Calculated properties

HISS gives MgCd8 [I4/mmm] a mean density of states in a window of roughly ±0.4 eV centred on E_F of 0.312 states/eV per atom.
HISS predicts that Ni substituting for Ge in D019 Fe3Ge [P63/mmc] (1 in 6) has a mean density of states in a window of roughly ±0.4 eV centred on E_F of 0.273 states/eV per atom, a degree of spin polarisation around E_F of -13.57 %, a total magnetic moment per cell of 50.45 μB and a maximum site-projected spin moment of 3.012 μB.
hybrid DFT (HSE06) predicts that a neutral interstitial H atom in WPd4 [R-3m, #166] (35-atom host supercell) has a mean density of states in a window of roughly ±0.4 eV centred on E_F of 0.743 states/eV per atom.
DFT (r2SCAN) predicts that a neutral Ru vacancy in RuPdSi4 [R-3m] (24-atom cell) has a mean density of states in a window of roughly ±0.4 eV centred on E_F of 0.329 states/eV per atom.